DFT results

crystal  symmetry  system  functional  result
GaBP₂  P4̄m2  biaxially strained by +2% in the (001) plane  SevenNet-l3i5 (machine-learned potential)  total energy per atom referenced to zero strain 7.045 meV/atom; ⟨σ∥⟩ (tension positive) 3.731 GPa
fluorite-type AuIn₂  -  pressure: 8 GPa  PBEsol  density of states within about 0.2 eV of the Fermi energy 0.295 states/eV per atom; average Fermi velocity 12.55 10⁵ m/s; ħω_p (directional average) 7.800 eV; bulk resistivity × MFP, directional mean 11.01 10⁻¹⁶ Ω m²